Simulation summary

Compound; Symmetry; Method; Remark; Result
SnCa2; P63/mmc, no. 194; the RPA on formation and cohesion (on PBEsol's orbitals); from white Sn; formation energy by the RPA -0.68 eV per atom
GaPd2Si; P63/mmc, no. 194; r2SCAN; -; formation energy -0.44 eV per atom